First-principles data

Within r²SCAN+rVV10, Fd-3m TiW(100) [bcc (100)] on I41md NbAs(001) (remark: the work of separation and contact potential missed their lab checks) is found to have a work of separation per unit area of 2.94 J/m^2 and a contact potential difference V_CPD of -0.44 eV. a Fe(110)/Si2N2O(100) junction was studied in r²SCAN+rVV10 (remark: this method failed a lab check: work of separation), where its work of separation per unit area equals 2.85 J/m^2. a Sb(0001)/Sc4C3(110) junction was studied in r²SCAN+rVV10 (remark: this method failed a lab check: work of separation), where its work of separation per unit area equals 1.34 J/m^2. a Cu3TaSe4(110)/CdTe(110) junction was studied in r²SCAN+rVV10, where its work of separation per unit area equals 0.40 J/m^2.